DFT results

When the gas-phase electron-impact dissociative ionization CI₃ + e⁻ → I⁺ + CI₂ + 2e⁻ is calculated with B2GP-PLYP-D3(BJ)//ωB97X-D3(BJ) (remark: not checked against measurements), the thermochemical onset at 0 K is 12.26 eV.
We ran r2SCAN-D4//ωB97X-D3(BJ) on the production of CH⁻ plus CHCC by dissociative attachment of a free electron to vapor-phase C₄H₂ (parent molecule: butadiyne) (remark: not checked against measurements) and found that its thermochemical onset at 0 K is 7.25 eV.
We ran ωB97M-V//ωB97X-D3(BJ) on the reaction V(O)H(g) + e⁻ → VH⁺(g) + O(g) + 2e⁻ (remark: not checked against measurements; unsure, as CCSD(T) disagrees) and found that its thermochemical onset at 0 K is 13.10 eV.
When the gas-phase dissociative electron attachment e⁻ + Zr(NMe2)2(OH) → Zr(NMe2)(OH) + NMe2⁻ is calculated with r2SCAN-D4//ωB97X-D3(BJ) (remark: not checked against measurements; a ground state's spin is unsure), the thermochemical onset at 0 K is 3.44 eV.
When the gas-phase ion-pair formation e⁻ + CrCp2 → CrCp⁺ + Cp⁻ + e⁻ is calculated with ωB97M-V//ωB97X-D3(BJ) (remark: not checked against measurements), the thermochemical onset at 0 K is 8.30 eV.
We ran CCSD(T)//ωB97X-D3(BJ) on the gas-phase ion-pair formation e⁻ + Al(NEt2) → Al⁻ + NEt2⁺ (rearranged) + e⁻ (remark: not checked against measurements) and found that its thermochemical onset at 0 K is 8.42 eV.
We ran B2GP-PLYP-D3(BJ)//ωB97X-D3(BJ) on GaCl₂⁻ formation through loss of neutral SiCl₃ in DEA to gaseous Ga(SiCl₃)Cl₂ (remark: not checked against measurements) and found that its thermochemical onset at 0 K is -0.14 eV.
We ran CCSD(T)//ωB97X-D3(BJ) on the Rh⁺ + SiH₃⁻ ion-pair channel in electron collisions with gas-phase Rh(SiH₃) (remark: not checked against measurements; an atom's spin-orbit lowering may be too small) and found that its thermochemical onset at 0 K is 8.91 eV.
When the gas-phase ion-pair formation e⁻ + iPr → CMe2⁺ + H⁻ + e⁻ (parent molecule: isopropyl radical) is calculated with CCSD(T)//ωB97X-D3(BJ) (remark: not checked against measurements), the thermochemical onset at 0 K is 11.32 eV.
We ran r2SCAN-D4//ωB97X-D3(BJ) on F atom elimination from MnOF upon gas-phase electron capture to leave the MnO⁻ anion (remark: not checked against measurements) and found that its thermochemical onset at 0 K is 3.54 eV.
When the gas-phase ion-pair formation e⁻ + RhClBr2 → RhClBr⁺ + Br⁻ + e⁻ is calculated with ωB97M-V//ωB97X-D3(BJ) (remark: not checked against measurements; a ground state's spin is unsure), the thermochemical onset at 0 K is 8.23 eV.
When the gas-phase dissociative electron attachment e⁻ + ZrCl(OH)2 → Zr(OH)2 + Cl⁻ is calculated with B2GP-PLYP-D3(BJ)//ωB97X-D3(BJ) (remark: not checked against measurements; a ground state's spin is unsure), the thermochemical onset at 0 K is 1.98 eV.
When the gas-phase ion-pair formation e⁻ + VMe3 → VMe2⁺ (rearranged) + CH3⁻ + e⁻ is calculated with PBE0-D3(BJ)//ωB97X-D3(BJ) (remark: not checked against measurements), the thermochemical onset at 0 K is 8.74 eV.
When the gas-phase ion-pair formation e⁻ + GeMeBr → GeMe⁺ + Br⁻ + e⁻ is calculated with B2GP-PLYP-D3(BJ)//ωB97X-D3(BJ) (remark: not checked against measurements), the thermochemical onset at 0 K is 7.30 eV.
When the gas-phase dipolar dissociation e⁻ + Mn(CO)₄ → Mn(CO)₃⁻ + CO⁺ + e⁻ is calculated with r2SCAN-D4//ωB97X-D3(BJ) (remark: not checked against measurements; the double hybrid and the other functionals disagree; a ground state's spin is unsure), the thermochemical onset at 0 K is 13.83 eV.
We ran CCSD(T)//ωB97X-D3(BJ) on the gas-phase dissociative electron attachment e⁻ + BMe3 → BMe2⁻ + CH3 (remark: not checked against measurements) and found that its thermochemical onset at 0 K is 4.24 eV.
We ran ωB97M-V//ωB97X-D3(BJ) on the reaction YCl₂I(g) + e⁻ → YClI⁺(g) + Cl⁻(g) + e⁻ (remark: not checked against measurements) and found that its thermochemical onset at 0 K is 8.30 eV.
We ran ωB97M-V//ωB97X-D3(BJ) on the gas-phase ion-pair formation e⁻ + IrCp(chd) → Ir(chd)⁺ + Cp⁻ + e⁻ (chd: 1,3-cyclohexadiene) (remark: not checked against measurements) and found that its thermochemical onset at 0 K is 9.76 eV.
When the reaction MgHCl(g) + e⁻ → MgH⁺(g) + Cl⁻(g) + e⁻ is calculated with CCSD(T)//ωB97X-D3(BJ) (remark: not checked against measurements), the thermochemical onset at 0 K is 8.29 eV.
We ran PBE0-D3(BJ)//ωB97X-D3(BJ) on the gas-phase dissociative electron attachment e⁻ + WOCl4(NCMe) → WCl4(NCMe)⁻ + O (NCMe: acetonitrile) (remark: not checked against measurements) and found that its thermochemical onset at 0 K is 3.76 eV.
When the gas-phase dissociative electron attachment e⁻ + LaO → La⁻ + O is calculated with CCSD(T)//ωB97X-D3(BJ) (remark: not checked against measurements; an atom's spin-orbit lowering may be too small), the thermochemical onset at 0 K is 7.52 eV.
We ran r2SCAN-D4//ωB97X-D3(BJ) on the gas-phase ion-pair formation e⁻ + C2H2 → CH⁺ + CH⁻ + e⁻ (parent molecule: acetylene) (remark: not checked against measurements) and found that its thermochemical onset at 0 K is 19.41 eV.
When the gas-phase dissociative electron attachment e⁻ + RuF3(NH2) → RuF2(NH2)⁻ + F is calculated with r2SCAN-D4//ωB97X-D3(BJ) (remark: not checked against measurements; a ground state's spin is unsure), the thermochemical onset at 0 K is 2.12 eV.
We ran ωB97M-V//ωB97X-D3(BJ) on the gas-phase dissociative electron attachment e⁻ + GaH2(NiPr2) → GaH2⁻ + NiPr2 (remark: not checked against measurements) and found that its thermochemical onset at 0 K is 2.18 eV.
When the reaction GeBrI₃(g) + e⁻ → GeI₃⁺(g) + Br⁻(g) + e⁻ is calculated with CCSD(T)//ωB97X-D3(BJ) (remark: not checked against measurements), the thermochemical onset at 0 K is 7.21 eV.
When the gas-phase dissociative electron attachment e⁻ + SnCl3(OiPr) → SnCl3 + OiPr⁻ is calculated with r2SCAN-D4//ωB97X-D3(BJ) (remark: not checked against measurements), the thermochemical onset at 0 K is 1.25 eV.
We ran B2GP-PLYP-D3(BJ)//ωB97X-D3(BJ) on the gas-phase dissociative ionization e⁻ + ZnCl(NSi2H6) → Zn(NSi2H6)⁺ + Cl + 2 e⁻ (remark: not checked against measurements) and found that its thermochemical onset at 0 K is 12.57 eV.
We ran B2GP-PLYP-D3(BJ)//ωB97X-D3(BJ) on the gas-phase dissociative electron attachment e⁻ + BiPh2 → BiPh + Ph⁻ (remark: not checked against measurements) and found that its thermochemical onset at 0 K is 1.26 eV.
We ran r2SCAN-D4//ωB97X-D3(BJ) on the gas-phase dissociative ionization e⁻ + Rh(thd)(CO) → Rh(thd) + CO⁺ + 2 e⁻ (thd: 2,2,6,6-tetramethyl-3,5-heptanedionato) (remark: not checked against measurements; a ground state's spin is unsure) and found that its thermochemical onset at 0 K is 16.55 eV.
When the gas-phase ion-pair formation e⁻ + Mo(CO)(PMe3) → Mo(CO)⁻ + PMe3⁺ + e⁻ is calculated with PBE0-D3(BJ)//ωB97X-D3(BJ) (remark: not checked against measurements; a ground state's spin is unsure), the thermochemical onset at 0 K is 8.51 eV.
When the gas-phase ion-pair formation e⁻ + SiCl(NH2) → Si(NH2)⁺ + Cl⁻ + e⁻ is calculated with CCSD(T)//ωB97X-D3(BJ) (remark: not checked against measurements), the thermochemical onset at 0 K is 7.77 eV.
When the gas-phase dissociative ionization e⁻ + Me2SO2 → CH3SO2 + CH3⁺ + 2 e⁻ (parent molecule: dimethyl sulfone) is calculated with CCSD(T)//ωB97X-D3(BJ) (remark: not checked against measurements), the thermochemical onset at 0 K is 12.84 eV.